Within HSE06, the O-vacancy pair (O_N–V_N) in beta-Si3N4 [P63/m, hexagonal] (at N sites with 3 Si neighbors (average 1.73 Å) and 3 Si neighbors (average 1.74 Å), spin moment 0 μB in the +2 charge state and 1 μB in the +1 charge state, with the +2 charge state in a metastable structure) (remark: one charge is never the lowest (negative U); the pair isn't bound at some charges; such values missed their lab check) is found to have a free-to-bound emission linewidth at 0 K (electron capture in charge state +2) of 0.56 eV.
the reaction Co(acac)2* → Co(CH3C(O)CHC(CH2)O)(acac)* + H* on Si-terminated CoSi2(111) precovered with 8.1 H per nm² (1.49 nm² cell, acac: acetylacetonate) was studied in r²SCAN+rVV10//rev-vdW-DF2 (remark: the same calculation in rev-vdW-DF2 missed its lab check on clean surfaces' barriers; the layer has a lower arrangement that the search missed; may be bound too weakly, as this method favours another spin), where its forward activation barrier from the adsorbed reactant equals 0.66 eV, its TS energy vs. gas-phase reactant equals -1.11 eV and its ΔETS relative to the clean surface (gas-phase reference for both) equals 0.38 eV.
Cl_i defect in amorphous In-Ga-Zn oxide, cation ratio In:Ga:Zn = 5:1:6 (at a site where it rests at charge -1 as a chloride ion, with Cl bonded to Zn at 2.42 Å, Ga at 2.63 Å, Zn at 2.79 Å, In at 2.84 Å, Fermi level at the conduction band minimum, against ½Cl2) was studied in HISS (remark: a learned potential made the glass; not checked against measurements; one site in one model), where its E_f (q = -1) equals -1.33 eV.
InAlP2 (space group P-4m2) in which Si replaces 6.25% of the In atoms (6.8×10²⁰ cm⁻³) (ordered alloy supercell, periodic charge-neutral doping, pristine r2SCAN lattice constants, SOC not included) was studied in TASK on r²SCAN geometries (remark: the same calculation in HSE06 missed its lab check; the band is ill-defined at some k-points; the sampled k-points may miss some valleys), where its EF − E_VBM equals 2.644 eV, its electron optical effective mass equals 0.498 m₀ and its ħω_p equals 1.37 eV.
an unsupported 6-cation-layer (001) slab cleaved from ferroelectric o-ZrO2 (Pca21) (c-polar, 1×2 cell, 2 OH⁻ on the +P face and 2 H⁺ on the −P face, 1 Nb-for-Zr and 1 N-for-O per 53 Å² cell, dopants in the surface cation layer at the −P end) was studied in one-shot HSE06 on r²SCAN+rVV10 orbitals and geometries (remark: the same calculation in r2SCAN+rVV10 missed its lab check), where its E_seg, energy with the dopant at the segregated site minus that with it at the film center equals -1.213 eV per Nb.
F⁻-induced Si-O bond rupture with NH4⁺ present in the Si(OSiH3)2(OH)-OH cluster model of SiO2 in aqueous media (associative mechanism, 3 additional explicit waters, preformed etchant complex at 1 mol/L) was studied in PBE0-D3(BJ)/SMD//B3LYP-D4 (remark: this method missed its lab check), where its G(TS3, Si-O breaking + H transfer) − G(separated reactants) at 25 °C equals 63.3 kJ/mol and its relative free energy of the product complex (PC) at 25 °C, with the sum of the isolated reactants set to zero equals 15.5 kJ/mol.
Within HISS, interstitial O near the interface of amorphous HfO2 on monolayer WS2 (0.3 Å into the monolayer WS2 from interface 1, bonded to 3 Hf at charge +1, bonded to 3 Hf at charge -2, Fermi level at the VBM of monolayer WS2, against O2 molecules) (remark: one site in one model; includes a wider rearrangement of the stack; the defect moves or rebonds away from this site; not converged with the cell's size; not checked against measurements) is found to have an E_f (q = 0) of -0.56 eV.
Within r²SCAN + transition-state theory, interstitial H in amorphous In-Hf-Zn oxide (In:Hf:Zn = 3:1:2) (145-atom sample no. 5) (remark: a learned potential made the glass; not checked against measurements) is found to have a ratio of proton to deuteron diffusivity at 100 °C of 2.1, a ratio of proton to deuteron diffusivity at 200 °C of 1.8, a ratio of proton to deuteron diffusivity at 300 °C of 1.7 and a ratio of proton to deuteron diffusivity at 400 °C of 1.6.
Within r2SCAN, an O vacancy decorated with 2 F atoms in the interfacial region of orthorhombic Hf0.5Zr0.5O2(100) on amorphous Al2O3 (0.0 angstroms inside the Al2O3 (amorphous) from interface 1) (remark: one site in one model; a metastable level in HSE06; the glass itself may hold the carrier; includes a wider rearrangement of the stack; involves a charge at which the stack's own anions bond to each other; the same calculation in HSE06 missed its lab check) is found to have a trap energy above the o-Hf0.5Zr0.5O2 valence band maximum, +2/+1 transition of 0.71 eV.
Within r²SCAN with half a core hole, an O atom (neighbours Ga at 1.84 Å (which has 4 O), Ga at 1.86 Å (5 O), Zn at 1.92 Å (5 O)) in amorphous 2:3:1 indium-gallium-zinc oxide (melt-quench model no. 2, without defects, 1 eV smearing, energy calibration from the experimental ZnO peak position) (remark: such values missed their lab check; a learned potential made the glass) is found to have an oxygen K-edge XAS onset (0.25 Mb cross-section threshold) of 532.89 eV, an intensity-weighted mean energy of the O K-edge absorption (528–548 eV) of 539.34 eV, an energy position of peak 1 of 2 in the O K-edge X-ray absorption near-edge structure of 535.2 eV and an O K-edge NEXAFS peak energy (2nd peak out of 2) of 540.0 eV.
Within r2SCAN, an O atom (bonded to 1 In and 2 Ga; 2.74 Å from the defect) at an O vacancy (charge 0; the missing O was bonded to 3 Ga and 1 Zn; nearest metals Ga at 1.4 Å, Ga at 1.8 Å, Ga at 2.4 Å, Zn at 2.5 Å and Ga at 3.7 Å) in amorphous In-Ga-Zn oxide (In:Ga:Zn = 1:4:1) (remark: such values missed their lab check; a learned potential made the glass) is found to have a ¹⁷O quadrupole coupling constant (C_Q) of 3.76 MHz and an electric field gradient asymmetry parameter of 0.78.
Within DD-RSH-CAM, interstitial Pt in GeSi3 [P-4m2] (an ordered alloy) is found to have a closest platinum–silicon distance, charge state 0 of 2.35 Å.
The C-Mg pair (C_N–Mg_B) in cubic BN [F-43m, cubic] (charge +1, spin 1/2, about C1 symmetry, nucleus: B with 4 N at 1.53 to 1.56 Å, 1.53 Å from the atom with the most spin, mean of 2 alike) was studied in DD-PBE0 on HSE06 geometries (remark: probably depends on the cell's size), where its isotropic ¹¹B hyperfine coupling constant equals -15.1 MHz, its dipolar hyperfine coupling T of ¹¹B (A∥ = a_iso + 2T) equals 1.71 MHz, its nuclear quadrupole coupling constant of ¹¹B equals -0.30 MHz and its spin-up minus spin-down electron count in the atom's Voronoi cell equals -0.003 electrons.
Within r2SCAN, a Pd interstitial defect (Pd_i) in zircon-type ZrSiO4 (most stable configuration on the diffusion path) (remark: a rival form or path lies close; not checked against measurements) is found to have a lowest eigenvalue of the elastic dipole tensor in charge state 0 (positive for lattice expansion) of 12.0 eV, a middle principal value of the elastic dipole tensor Pij at q = 0 (positive = expands the crystal) of 15.1 eV and a P1 in the 0 charge state (elastic dipole principal values ordered P1 ≥ P2 ≥ P3, positive for dilatation of the crystal) of 17.7 eV.
A freestanding [111]-oriented nanowire, 0.59 nm in diameter, of cubic Mo3Si [Pm-3n, cubic] (modeled as a periodic Mo12Si4 cell of 16 atoms) was studied in RPBE on rescaled r²SCAN geometries (remark: functionals differ widely on its moments), where its Fermi-level density of states D(EF) after broadening (EF lying in the energy gap) equals 0.343 states/(eV atom).
Within PBEsol on r²SCAN geometries, an additional iridium atom in the amorphous AlN matrix (q = +3, midgap Fermi level, mean over the most stable site in each supercell) (remark: not checked against measurements; a learned potential made the glass; charge or spin leaves the guest in some cells) is found to have a solution energy referenced to bulk Ir of 5.10 eV and an E_sol (ref. free Ir atom) of -3.27 eV.
Within HSE06, an Au-for-Si substitution (Au_Si) in zircon-type HfSiO4 is found to have a most positive stable charge of 1 e and a lowest value of q among the stable charge states of -3 e.
Within r²SCAN+rVV10//rev-vdW-DF2, the surface reaction CO(ads) → C(ads) + O(ads) on Ir(111) with CO preadsorbed at a coverage of 7.8 nm⁻² (slab cell with a surface area of 1.03 nm²) (remark: the same calculation in rev-vdW-DF2 missed its lab check on clean surfaces' barriers; the layer rearranges into a higher form than its reference, and a lower one may exist) is found to have a forward activation barrier from the adsorbed reactant of 3.45 eV, a reverse Ea relative to isolated adsorbed products of 2.09 eV, a TS energy vs. gas-phase reactant of 1.56 eV and a ΔETS relative to the clean surface (gas-phase reference for both) of 0.74 eV.
An In atom (with a share of the trapped electrons; neighbours O at 2.06, 2.11, 2.20 and 2.21 Å; nearest metal Zn at 3.06 Å; 2.06 Å from the defect) at an O vacancy (charge 0; the missing O was bonded to 3 In and 1 Zn; nearest metals In at 2.1 Å, Zn at 2.1 Å, In at 2.1 Å, In at 2.4 Å and In at 3.8 Å) in amorphous In-Zn-O with In:Zn = 5:1 was studied in LAK ΔSCF on r²SCAN geometries (remark: not checked against measurements; a learned potential made the glass; it may ionize in a larger cell), where its core-electron binding energy shift ΔCEBE of In 3d from the In mean in the defect-free film equals -0.54 eV.
An In atom (bonded to 6 O; 3.70 Å from the defect) at an O vacancy (charge 0; the missing O was bonded to 1 In, 1 Ga and 1 Zn; nearest metals In at 1.8 Å, Ga at 2.5 Å, Zn at 2.6 Å, Zn at 2.7 Å and In at 3.3 Å) in amorphous 3:2:1 indium-gallium-zinc oxide was studied in HSE06 on r²SCAN geometries (remark: such values missed their lab check, which had only other elements; a learned potential made the glass; it may ionize in a larger cell), where its ¹¹⁵In quadrupole coupling C_Q (eQV_zz/h) equals -62 MHz.
the elementary reaction Al(CH3)2Cl(ads) + ZrI4(ads) → Al(CH3)2ClI(ads) + ZrI3(ads) on the Al-terminated (110) surface of ZrAl3 (D0_23) was studied in harmonic transition-state theory on optB88-vdW//rev-vdW-DF2 (remark: the same calculation in rev-vdW-DF2 missed its lab check on barriers; only an estimate, as no saddle converged), where its log₁₀(k1/s⁻¹), forward step, per site with θ = 1 for each adsorbed reactant, T = 200 °C equals 3.8, its log₁₀(k1/s⁻¹), forward step, per site with θ = 1 for each adsorbed reactant, T = 300 °C equals 5.5, its log₁₀(k1/s⁻¹), forward step, per site with θ = 1 for each adsorbed reactant, T = 400 °C equals 6.7 and its common logarithm of the rate constant of the back reaction in s⁻¹ per site, at 300 °C and unit coverages equals 8.7.
An O atom (bonded to C, and to Ti of the surface) of intact adsorbed Mo(CO)6 on clean (001) face of TiSi2 in the C54 structure (surface coverage 0.64 nm⁻²) was studied in PBEsol ΔSCF on r²SCAN+rVV10 geometries (remark: not checked against measurements; the thin slab distorts; the surface is metastable, as it has a lower form; at best metastable, as a reacted form is lower), where its core-level shift (CLS) of O 1s, after addition of the surface's pre-adsorption work function, with respect to O bound to C in the free hexacarbonylmolybdenum(0) molecule equals -3.53 eV.
A C-for-O substitution (C_O) in HfZrO4 [Pc, monoclinic] (O position, neighbour shell 2 Hf + 2 Zr averaging 2.19 Å, spin moment 0 μB at q = +4, 1 μB at q = +3, metastable at q = +4) was studied in HISS (remark: it has rearranged away from the named sites), where its generalised configuration coordinate offset ΔQ between the +4 and +3 charge states equals 3.15 amu^½ Å and its max. atomic displacement, +4/+3 equals 0.21 Å.
A Cl atom (bonded to Si; one of 4 alike) of intact adsorbed SiCl4 on AlN(10-10) with 1 ML of OH on Al and 1 ML of H on N (1 ML = one per top-layer atom of that element) (surface coverage 1.08 nm⁻²) was studied in r²SCAN ΔSCF on r²SCAN+rVV10 geometries (remark: its lab check passed, but had no case like this; the surface is metastable, as it has a lower form; at best metastable, as a reacted form is lower), where its Cl 2p3/2 BE (vs. E_vac of the adsorbate-free surface, one-point calibration to experiment) equals 203.16 eV.
Os on Sn's site in rutile SnO2 [P42/mnm] (charge +1, spin 3/2, about D2h symmetry, nucleus: Sn with 6 O at 2.05 to 2.13 Å, 3.74 Å from the atom with the most spin, mean of 4 alike) was studied in r²SCAN on HSE06 geometries, where its spin-up minus spin-down electron count in the atom's Voronoi cell equals 0.003 electrons.
gaseous SnMe3F (name: fluorotrimethyltin) was studied in G0W0@ωB97X-D3(BJ)//ωB97X-D3(BJ) (remark: not checked against measurements), where its IE of occupied level 2, numbered from the top with degenerate levels merged equals 13.0 eV, its IE of occupied level 3, numbered from the top with degenerate levels merged equals 13.3 eV, its IE of occupied level 4, numbered from the top with degenerate levels merged equals 14.3 eV, its IE of occupied level 5, numbered from the top with degenerate levels merged equals 14.6 eV, its IE of occupied level 6, numbered from the top with degenerate levels merged equals 16.1 eV and its IE of occupied level 7, numbered from the top with degenerate levels merged equals 22.3 eV.
Ni at the coherent interface of Rh(111) with Ru(0001) (one solute atom per 0.75 nm², matched at 1:1 surface cells, rotated by 0°, Ru strained by -0.6% and -0.6%) was studied in r2SCAN (remark: not checked against measurements; an idealized interface, with no sites tried inside the Ru), where its segregation energy at the most stable site, relative to a substitutional site in bulk Rh (negative = favorable segregation) equals -0.01 eV.
Within HSE06, the Al-Sc pair (Al_Si–Sc_Si) in 4H-SiC (4H polytype, charge -1, spin 1/2, on the hexagonal site of Si and the quasi-cubic site of Si, about Cs symmetry, nucleus: C with 2 Si at 1.83 Å, 1 Al at 1.99 Å and 1 Sc at 2.14 Å, with the most spin) is found to have a ¹³C isotropic hyperfine parameter a_iso of 55.5 MHz, an anisotropic ¹³C HFC A_aniso (A∥ = A_iso + 2A_aniso) of 56.4 MHz, a spin-up minus spin-down electron count in the atom's Voronoi cell of 0.604 electrons, a l = 0 projected spin population in the atom's PAW sphere of 0.018 electrons and a p contribution to the site's PAW-sphere spin magnetisation of 0.320 electrons.
The reaction O-H* + O-SiH2Me* → (O)2SiHMe* + H2 (later ligand exchange; following O-H* + SiH3Me → O-SiH2Me* + H2; the grafted Si is bonded to one O of the surface) on OH-covered a-SiO2 with 4.1 OH nm⁻² (in-plane supercell area 1.45 nm²) was studied in transition-state theory on ωB97M-V//r²SCAN+rVV10 with a CCSD(T) cluster correction (remark: r2SCAN+rVV10 missed its lab check on barriers; one patch of a glass that a learned potential made), where its lg(k/s⁻¹) at 100 °C equals -8.0, its lg(k/s⁻¹) at 200 °C equals -3.9, its lg(k/s⁻¹) at 300 °C equals -1.2 and its lg(k/s⁻¹) at 400 °C equals 0.7.
the reaction Cu(acac)2(g) + 6 Al(CH3)2Cl(g) → CuAl(s) + 2 Al(acac)(CH3)2(g) + 3 Al(CH3)Cl2(g) + 5 CH3(g) (acac: acetylacetonate) was studied in ωB97M-V with measured sublimation enthalpies and rev-vdW-DF2's formation energy of the solid (remark: this method missed its lab check), where its heat of reaction at 298 K (ΔH) equals 3.76 eV.
Within PBE0-D3(BJ) on r²SCAN+rVV10 geometries, the reaction Si-H + HBr → Si-Br + H2 of one molecule with one Si-H bond in hydrogenated a-Si containing 10 atomic percent hydrogen (represented by H12Si108) (arithmetic mean across 2 typical bonds) (remark: barely checked against measurements; a learned potential made the glass; some cells of the glass have a lower form; probably about 0.2 eV too low, to judge by coupled cluster on molecules; the molecule may have easier ways to react) is found to have a transition-state energy relative to the gas-phase molecule and pristine glass of 0.97 eV.
Within RPBE//rev-vdW-DF2, NH2* on cod-precovered Ru(0001) (1.3 cod/nm²) (1.59 nm² cell, cod: 1,5-cyclooctadiene) (remark: the same calculation in rev-vdW-DF2 missed its lab check on clean surfaces) is found to have a formation energy relative to NH3(g) and H2(g) of -0.03 eV.